## 3C-carborundum, P-Al pair (P_Si–Al_Si), ground-state configuration in each charge state
HSE06 hybrid DFT results
remark: not checked against measurements
change in defect formation energy at -1.5% volumetric strain under hydrostatic deformation, charge state 0: 18 meV
change in defect formation energy at +1.5% volumetric strain under hydrostatic deformation, charge state 0: -19 meV
strain-induced change in formation energy of the defect in charge state 0, most favourable orientation, (001) biaxial strain of -2%: 19 meV
strain-induced change in formation energy of the defect in charge state 0, most favourable orientation, (001) biaxial strain of +2%: -55 meV
change in defect formation energy at -1% strain under uniaxial stress along [110] for charge state 0, most favorable orientation: 5 meV
change in defect formation energy at +1% strain under uniaxial stress along [110] for charge state 0, most favorable orientation: -17 meV